- gaseous Mo(NH3)⁺, sextet, cation of: amminemolybdenum: ωB97X-D3(BJ) Mo–N distance 2.235 Å
- gas-phase protolysis MoO2Br2 + (CH3)3CNH2 → MoO2((CH3)3CNH)Br + HBr: ωB97X-D3(BJ) length of the new molybdenum–nitrogen bond in the first reaction product 1.90 Å, MBO of the newly formed Mo–N bond in product 1 1.09, first product's Hirshfeld charge on molybdenum 0.85 e, H-Br distance (new bond, second product) 1.42 Å, BO_Mayer(H–Br) of the new bond in product 2 0.99
- gaseous Mo(NtBu)Cl2⁻, doublet, anion of: (tert-butylimido)dichloromolybdenum: ωB97X-D3(BJ) (remark: a ground state's spin is unsure) Mo–N distance 1.702 Å, central atom–ligand distance d(Mo–Cl) 2.343 Å, Cl-Mo-Cl bond angle 126 °, ∠Cl–Mo–N 117 °
- gaseous Mo(NCMe)2⁻, quartet, anion of: bis(acetonitrile)molybdenum: ωB97X-D3(BJ) central atom–ligand distance d(Mo–N) 2.019 Å, N-Mo-N bond angle 177 °